Simulation summary

1. MgRuP2 [R3m]: LDA average DOS within approximately ±0.2 eV of the Fermi level 0.866 states/eV per atom, Fermi-surface average of v_F 3.410 10⁵ m/s
2. Zr3Se2S4 [P-1], under biaxial strain of -0.5% in the (001) plane: TASK computed energy gap 1.36 eV